orthorhombic La₂NCl₂F (Ibam) by r²SCAN -> nearest-neighbour La–N distance 2.33 Å, nearest-neighbour La–F distance 2.57 Å, nearest-neighbour La–Cl distance 3.14 Å